DFT results

When a Se-for-Zn substitution in 2H-ZnS (1/18 substitution) is calculated with r²SCAN, the length of lattice vector a is 3.815 angstrom, the unit cell dimension c is 6.351 angstrom, the doped-site bond distance d_avg, averaged over the 4 nearest neighbours is 2.644 angstrom and the lattice volume change on a per-atom basis is 2.278 %. When a Eu-for-Sr substitution in La4Sr in #139 (1/5 substitution) is calculated with GGA-PBEsol, the length of lattice vector a is 3.674 angstrom, the unit cell dimension c is 26.82 angstrom, the doped-site bond distance d_avg, averaged over the 12 nearest neighbours is 3.821 angstrom and the lattice volume change on a per-atom basis is -1.175 %. We ran r²SCAN on a Na-for-Zr substitution in WC-type ZrTe (doped with 6.25% sodium) and found that its length of lattice vector a is 3.833 angstrom, its unit cell dimension c is 3.867 angstrom, its doped-site bond distance d_avg, averaged over the 6 nearest neighbours is 2.979 angstrom and its lattice volume change on a per-atom basis is 1.336 %. We ran r²SCAN on a W-for-Nb substitution in MoNb2Zr3N6 in #187 (1/8 substitution) and found that its length of lattice vector a is 3.032 angstrom, its unit cell dimension c is 16.79 angstrom, its doped-site bond distance d_avg, averaged over the 6 nearest neighbours is 2.166 angstrom and its lattice volume change on a per-atom basis is -0.308 %. We ran r²SCAN on Au2Pd2V in #139 and found that its length of lattice vector a is 2.791 angstrom, its unit cell dimension c is 20.00 angstrom, its mass per unit volume is 14.02 g/cm^3, its mean distance to the closest neighbouring atom is 2.704 angstrom and its shortest interatomic contact is 2.646 angstrom. When SrCa7 in Fm-3m is calculated with r²SCAN, the length of lattice vector a is 11.28 angstrom. We ran r²SCAN on Ni4PtMn3 in #65 and found that its length of lattice vector a is 5.385 angstrom, its b-axis length is 10.77 angstrom, its unit cell dimension c is 3.428 angstrom, its mass per unit volume is 9.934 g/cm^3, its mean distance to the closest neighbouring atom is 2.547 angstrom and its mean interatomic distance between manganese and its 12 nearest neighbouring atoms is 2.603 angstrom. We ran HSE on a Ca-for-Nb substitution (3-fold site) in hexagonal perovskite Nb4Ba5O15 (1/4 substitution) and found that its length of lattice vector a is 5.815 angstrom, its unit cell dimension c is 12.10 angstrom, its doped-site bond distance d_avg, averaged over the 3 nearest neighbours is 2.276 angstrom and its lattice volume change on a per-atom basis is 3.233 %.